First-principles data

Crystal & Symmetry & Case & Functional & Remark & Relative energy vs. the P3m1 ordering with 9% heteroatomic pairs [meV/atom] \\
\hline
trigonal TiV$_{2}$MoN$_{4}$ & #156 & P3m1 order with 4% unlike pairs & TPSS & doubtful: it includes the strain energy of another functional's geometry & 2.931 \\
trigonal Cr$_{2}$WMoN$_{4}$ & #164 & P3m1 order with 18% unlike pairs & LDA & doubtful: it includes the strain energy of another functional's geometry & 7.781 \\